{"formula": "Cu4S3O", "sg": "I-42m", "xc": "DFT (LDA)", "density of states within about 0.2 eV of the Fermi level [states/eV per atom]": 0.414}
{"formula": "Ta2WB2", "sg": "P4/mbm", "xc": "DFT-PBEsol", "bulk modulus [GPa]": 308}
{"formula": "WRu2Cu", "sg": "Ama2", "xc": "DFT-r2SCAN", "density of states within about 0.2 eV of the Fermi level [states/eV per atom]": 0.723}
{"formula": "BaGaAlSe4", "sg": "P4/nbm", "xc": "optB88-vdW", "volume [Å³/atom]": 29.9}
{"formula": "Ti3InB", "sg": "Pm-3m", "xc": "HSE12", "bulk modulus [GPa]": 146}
{"formula": "Sc2GaN3", "sg": "I4/mmm", "case": "under 3 GPa", "xc": "M11", "calculated band gap [eV]": 6.91}
{"formula": "sodium hydrosulfide (NaHS)", "sg": "R3m", "xc": "DFT-r2SCAN", "calculated smallest direct gap [eV]": 4.000}
{"formula": "Na3H2F", "sg": "I4/mmm", "xc": "vdW-DF-cx", "calculated band gap [eV]": 3.88}
{"formula": "Nb2Ti2CN3", "sg": "P2/m", "case": "cell parameters taken from Nb2Mo2CN3", "xc": "DFT-PBEsol", "electron-phonon coupling constant λ": 0.627, "electrons' mean free path at 300 K [nm]": 3.335}
{"formula": "Ba4Cd2Sb3P", "sg": "Cm", "xc": "DFT-r2SCAN", "electron effective mass [m_e]": 0.77}
{"formula": "tellurium (Te)", "sg": "R-3", "case": "under 1.5 GPa", "xc": "WC", "lowest optical phonon at the zone centre (negative if imaginary) [cm⁻¹]": 62.26}
{"formula": "LiAgGa2Se4", "sg": "I-42m", "xc": "PET-OMAD-S+D3(BJ) (machine-learned potential)", "formation energy [eV/atom]": -0.58}